Computed values

hybrid DFT (HSE06) gives a Hf-for-Sc substitution in ScSi₂TaO₈ (I-4) (substituted fraction x = 1/4) a calculated energy gap between occupied and unoccupied states of 0.000 eV, a total spin magnetic moment of the cell of 1 μ_B and a highest spin magnetic moment among all atomic sites of 0.137 μ_B.
hybrid DFT (HSE06) gives a Pb-for-Bi substitution in a sheet of Bi₂Sb₂S₃Te₃ (substituted fraction x = 1/4) a calculated energy gap between occupied and unoccupied states of 0.050 eV.
SCAN+rVV10 gives a neutral Li interstitial in Ba3TiFe2O9 (P-3m1) (30-atom cell) a calculated energy gap between occupied and unoccupied states of 0.000 eV.
MS-PBEl predicts that the neutral Mg vacancy in MgHg₄Te₅ (R3m) (40-atom host supercell) has a calculated energy gap between occupied and unoccupied states of 0.000 eV.
BEEF-vdW predicts that a neutral As vacancy (site 3 of 4) in Al4B3P3As4 (R3m) (56-atom cell) has a calculated energy gap between occupied and unoccupied states of 0.000 eV.
B3LYP predicts that an Ag-for-Ge substitution in orthorhombic perovskite ZnGeO₃ (substituted fraction x = 1/8) has a calculated energy gap between occupied and unoccupied states of 1.882 eV, a total spin magnetic moment of the cell of 1 μ_B and a highest spin magnetic moment among all atomic sites of 0.323 μ_B.
mBEEF gives the neutral Si vacancy (site 2 of 7) in SnGe₄Si₇ (P3m1) (36-atom host supercell) (remark: doubtful: the moment doesn't fit the electron count, so bands are partly filled on this k-mesh) a calculated energy gap between occupied and unoccupied states of 0.000 eV.
DFT-PBEsol predicts that neutral H at an interstitial site in MgGeP₂O₈ (C2/m) (48-atom host supercell) has a calculated energy gap between occupied and unoccupied states of 0.000 eV.